First-principles data

At the r²SCAN ΔSCF on r²SCAN+rVV10 geometries level, a surface Ge atom (bonded to 3 Ge, and to C of the adsorbate; 0.4 Å below the adsorbate-free surface's top heavy atom) beside the adsorbed product of the step AlMe2(OiPr) → AlMe(OiPr)* + Me* on bare Ge(100), with buckled dimers (p(2×2)) (coverage 0.78 per nm²) (remark: its lab check passed, but had no case like this; a 3p hole stands in for the 3d one; the product may have lower forms) shows an E_B(Ge 3d5/2) (adsorbate-free surface E_vac = 0, calibrated to one experimental line) of 33.81 eV, a Ge 3d5/2 chemical shift referenced to the substrate's own Ge 3d5/2 line of 0.01 eV, an initial-state component of the Ge 3d5/2 binding energy shift with respect to the substrate line of -0.16 eV and a final-state (screening) contribution to the Ge 3d5/2 binding energy shift from the substrate line of 0.17 eV.